formula, system, theory, remark, result
gas-phase dissociative ionization e⁻ + Hf(MeCp)2 → Hf(MeCp) + MeCp⁺ + 2 e⁻, -, B2GP-PLYP-D3(BJ)//ωB97X-D3(BJ), not checked against measurements; a ground state's spin is unsure; spin-contaminated, thermochemical reaction threshold ΔE(0 K) 12.61 eV
tetragonal P42/nmc Hf0.5Zr0.5O2 with Sn substituting 18.8% of the cations, "zero external stress, random alloy modelled by one Hf13Zr13Sn6O64 SQS", HSE06, "not checked against measurements; the tetragonal cell is distorted, and is tetragonal only on average", shortest lattice parameter of the pseudocubic cell 5.063 angstrom; intermediate axis length of the pseudocubic unit cell 5.091 angstrom; long-axis lattice parameter of the pseudocubic cell 5.329 angstrom
"Sb-doped Si (Fd-3m, 2.3×10²⁰ cm⁻³, 0.463 at.% substitutional Sb)", "without spin-orbit coupling, periodic arrangement of neutral dopant atoms, undoped bulk r2SCAN cell dimensions", TASK on r2SCAN geometries, not checked against measurements, "Fermi-surface band velocity as a fraction of the undoped band's, corrected for folding by the dopant superlattice 0.97; spectral weight of the unfolded band at the Fermi surface 97 %; Sb contribution to the band at the Fermi level 2.8 %; wavefunction weight of the undoped band on the replaced atom at kF 0.5 %"
gas-phase reaction SiHCl3 → SiCl2 + HCl, -, transition-state theory on ωB97M(2)//PBE0-D3(BJ), not checked against measurements, log10 of the high-pressure-limit rate constant in s⁻¹ at 200 °C -18.8; log10 of the high-pressure-limit rate constant in s⁻¹ at 300 °C -13.0; log10 of the high-pressure-limit rate constant in s⁻¹ at 400 °C -9.0
free-standing brookite TiO2(001) slab with 6 cation layers, "orientation referred to a 9.2 Å × 5.4 Å × 5.1 Å cell, in-plane strain εxx = εyy = -2%, uncovered faces", LDA on r2SCAN+rVV10 geometries, not checked against measurements; these methods wrongly put other TiO2 phases below rutile, energy relative to the bulk rutile (P42/mnm) phase without strain 304.5 meV per cation; energy of the equally strained crystal that it was cut from relative to the bulk rutile (P42/mnm) phase without strain -27.8 meV per cation
gas-phase reaction AlMeCl2(NCMe) → AlMeCl2 + MeCN, NCMe: acetonitrile, CCSD(T)//PBE0-D3(BJ), -, bond dissociation enthalpy (BDE) at 298 K 96.5 kJ/mol
"S-doped GaN (P63mc, 1.39% of N sites substituted, 6.1×10²⁰ cm⁻³)", "without spin-orbit coupling, periodic arrangement of neutral dopant atoms, undoped bulk r2SCAN cell dimensions", TASK on r2SCAN geometries, not checked against measurements, "ΔE_VBM (doped minus undoped, host cores aligned) -0.024 eV; unfolded spectral weight of the valence band maximum 99 %; S character at the top of the valence band 0.4 %; doping-induced conduction band edge shift (aligned at the host cores) -0.021 eV; unfolded spectral weight of the conduction band minimum 99 %; CBM weight on S 0.5 %"
amorphous phase of InGaZnO4 (270 K/ps quench), "In atom (with a share of the trapped electrons; neighbours O at 2.10, 2.11, 2.17 and 2.18 Å; nearest metal In at 2.86 Å; 2.38 Å from the defect) at an O vacancy holding one H (charge -1; as H on metal; the missing O was bonded to 2 In and 1 Ga; nearest metals In at 1.8 Å, Ga at 2.1 Å, In at 2.4 Å, In at 3.5 Å and Ga at 3.5 Å)", r2SCAN ΔSCF, "not checked against measurements; a learned potential made the glass; it may ionize in a larger cell; metals trap two of the electrons, and in HSE06 such forms are almost never as stable as charge +1; without the cell's charged background, about 0.2 eV higher per unit of positive charge", "In 3d chemical shift in binding energy, referenced to the average of all In sites in the defect-free film -0.62 eV"
gaseous CH3CF3, "name: 1,1,1-trifluoroethane", ωB97X-D3(BJ), -, r(C–H) 1.090 angstrom; d(C–C) 1.504 angstrom; r(C–F) 1.348 angstrom
amorphous InGaZnO_x (In/Ga/Zn molar ratio 2/2/1), "In atom (bonded to 5 O; 2.87 Å from the defect) at interstitial H (charge +1; as a hydroxyl; nearest metals Zn at 2.5 Å, Zn at 2.6 Å, Ga at 2.7 Å, In at 2.7 Å and In at 2.9 Å)", HSE06 on r2SCAN geometries, "such values missed their lab check, which had only other elements; a learned potential made the glass", quadrupole coupling constant C_Q of ¹¹⁵In 201 MHz
first transition state in the aqueous cleavage of the B-N bond of B(OH)2-NHB(NH2)2 (a cluster model of boron nitride) by OH⁻, "3 further explicit waters, etchant at 1 mol/L, associative path; at this point: B-O forms and H transfer", B3LYP-D4/C-PCM, -, B(central)–N(leaving) bond length 1.475 angstrom; imaginary frequency magnitude 261 1/cm; bond-forming B–O distance 1.873 angstrom; angle between the incoming and leaving groups at the reaction center 105 °
Ti(N(CH3)2)3Cp adsorbed on Si-terminated TiSi(210) (axes b < c < a), -, optB88-vdW//rev-vdW-DF2, the same calculation in rev-vdW-DF2 missed its lab check on binding energies, Gibbs adsorption energy within the harmonic approximation at 200 °C and 10 Pa 0.19 eV; Gibbs adsorption energy within the harmonic approximation at 300 °C and 10 Pa 0.51 eV; Gibbs adsorption energy within the harmonic approximation at 400 °C and 10 Pa 0.82 eV
F at an interstitial site in amorphous In-Ga-Zn oxide (In:Ga:Zn = 5:1:3 at. ratio), "site where it relaxes to a fluoride ion in the -1 charge state, F coordinated to two In (2.16, 2.23 Å) and one Zn (2.30 Å), Fermi level at the CBM, referenced to ½F2", r2SCAN, a learned potential made the glass; not checked against measurements; one site in one model, ΔEf (charge -1) -3.20 eV
one Ru atom on free-standing 1L 1H-MoS2 with a 21.8°-misoriented 5-7 tilt boundary with Mo-Mo bonds, "relaxed adsorbed position, 120 atoms per periodic cell of the sheet", HSE06+rVV10 on r2SCAN+rVV10 geometries, "the cell has a second, opposite boundary", "top filled electronic level, measured from the vacuum level on the side where the atom sits -5.78 eV; LUMO energy referenced to vacuum at the atom-bearing face -5.08 eV"
Si vacancy close to the interface of a Si0.75Ge0.25 epilayer pseudomorphically strained to Si(001), "depth in Si0.75Ge0.25 = 7.6 Å relative to interface 1, first-shell neighbours 1×Ge, 3×Si", TASK, one site in one model; shallow levels aren't counted, preferred charge state in the p-type limit (Fermi level at the Si0.75Ge0.25 VBM) 0.00 e; stable defect charge state at EF = EC of Si0.75Ge0.25 -2 e
an isolated pair of neutral Br and Sb atoms, "lowest electronic state found, relative to the separate atoms", scalar-relativistic r2SCAN, not checked against measurements, interaction energy ΔE_int at 0.3 Å 10567.2 eV; interaction energy ΔE_int at 0.35 Å 7193.3 eV; interaction energy ΔE_int at 0.4 Å 5058.6 eV; interaction energy ΔE_int at 0.45 Å 3563.2 eV; interaction energy ΔE_int at 0.5 Å 2588.0 eV; interaction energy ΔE_int at 0.6 Å 1476.0 eV